DFT results

Crystal  Symmetry  Case  Theory  Remark  Result
AsSn2Te  R3m, No. 160  Al atom occupying an As lattice site, 1 out of 7  r2SCAN+SOC  doubtful: it includes the strain energy of another functional's geometry  ΔE_sub 0.82 eV
barium yttrium tin oxide Ba2YSnO6  Fm-3m, No. 225  -  PBEsol  -  DOS within ~0.4 eV of E_F 0.778 states/eV per atom; G_Hill 61.14 GPa; isotropic Young's modulus in the Voigt–Reuss–Hill (VRH) scheme 158.0 GPa; elastic tensor component C11 250.1 GPa; elastic tensor component C12 64.84 GPa; elastic tensor component C44 46.01 GPa